Computed values

formula	space group	method	remark	result
orthorhombic lead zirconium chloride (PbZrCl6)	Pmma, No. 51	r²SCAN	doubtful	D(E) averaged from about 0.4 eV below to about 0.4 eV above E_F 0.311 states/eV per atom
orthorhombic PtPb4 intermetallic	Ccce, No. 68	GGA-PBE	-	D(E) averaged from about 0.4 eV below to about 0.4 eV above E_F 0.460 states/eV per atom; highest zone-center phonon frequency of the computed cell 111.3 1/cm